Calculated properties

## delafossite AgInO2 (R-3m), Y substituting for In, 1 in 7
HSE06 results
remark: doubtful: it includes the strain energy of another functional's geometry
substitution energy: -5.00 eV